Simulation summary

4H-silicon carbide(10-10) slab, 10.7 Å thick hydrogen-passivated film by PBE+D3(BJ) -> calculated energy gap 2.57 eV; vs lab value: bulk SiC (4H, P63mc): band gap 3.23 eV (indirect)